Calculated properties

With HSE06+D3, we obtain for C4H12Br4FeAs (F-43m) (+3% shear strain between [001] and [110]) a calculated electronic band gap of 3.19 eV.

With DFT (PBEsol), we obtain for Co4Cu2NiRh (P4/mmm, No. 123) a compression modulus of 217 GPa.

Calculations on C9H3Cl2NO2S (C2/c, No. 15) (at a pressure of 1.5 GPa) with DFT-LDA yield a calculated electronic band gap of 2.51 eV.

Calculations on Sc4NiIn3 (P4/mmm) (spins ferromagnetic) with SOGGA11 yield an average DOS within approximately ±0.4 eV of the Fermi level of 0.730 states/eV per atom, a DOS spin polarization near E_F of 11.62 % and a maximum spin magnetic moment on a single atom of 0.247 μ_B.

Calculations on RhSbS (Pmn21) (-0.75% uniaxial strain along [100]) with HSE06 hybrid DFT yield a calculated electronic band gap of 0.55 eV.

With r2SCAN meta-GGA, we obtain for MnFe4Pt3Pd4 (Pmmm) (+1.5% shear strain between [100] and [010]) (remark: not the ground state) an average DOS within approximately ±0.4 eV of the Fermi level of 0.650 states/eV per atom, a DOS spin polarization near E_F of -49.97 % and a maximum spin magnetic moment on a single atom of 3.958 μ_B.

Calculations on SrTaNO2 (Pmc21) (-1% uniaxial strain along [010]) with r2SCAN meta-GGA yield a median optical excitation energy of 6.454 eV, a strain energy E_s of 1.136 meV/atom and an axial stress under uniaxial loading (tensile positive) of -2.534 GPa.

Calculations on C16H4Cl4N4 (P-1, No. 2) (under biaxial strain of +0.5% in the (001) plane) with HSE06+D3(BJ) (remark: doubtful) yield a hole eff. mass (directional harmonic avg.) of 1.380 m_0.

With HSE06 hybrid DFT, we obtain for GaH6InMn (P312, No. 149) a maximum spin magnetic moment on a single atom of 1.291 μ_B.

With HSE06 hybrid DFT, we obtain for GeHfNbTi (P4mm, No. 99) a stiffness matrix element C13 of 97.93 GPa, a stiffness matrix element C33 of 218.4 GPa, a stiffness matrix element C44 of 73.74 GPa, a ν (Hill average) of 0.341, a polycrystalline P-wave velocity of 4.736 km s⁻¹ and an isotropic aggregate V_S of 2.325 km s⁻¹.

With DFT (PBEsol), we obtain for WPt2Cd (P4/mmm) a ΔH_f of -0.32 eV per atom.

With r2SCAN meta-GGA, we obtain for AlAsBi4Ga4 (Imm2, No. 44) a V/N of 30.1 A^3/atom.

Calculations on MgAg2TiSe4 (I-4) with HSE06 hybrid DFT yield a V/N of 26.3 A^3/atom.

With rev-vdW-DF2, we obtain for Pd5SnTe2 (I4/mmm, No. 139) a ΔH_f of -0.42 eV per atom.

Calculations on Ag2CdGeSeTe3 (P1, No. 1) with HSE06 hybrid DFT (remark: doubtful: a label or description may not fit the structure that was computed) yield a calculated electronic band gap of 0.58 eV.

Calculations on CPt3 (P6_322, No. 182) with vdW-DF2 yield an average DOS within approximately ±0.2 eV of the Fermi level of 0.607 states/eV per atom.